rVV10 predicts that K$_{2}$NaLiCu$_{4}$Se$_{4}$ in No. 12 (remark: doubtful: it includes the strain energy of another functional's geometry) has a ΔE$_{mix}$ vs. P$\bar{3}$m1 KNaCu$_{2}$Se$_{2}$ and P$\bar{3}$m1 KLiCu$_{2}$Se$_{2}$ of 4.370 meV/atom.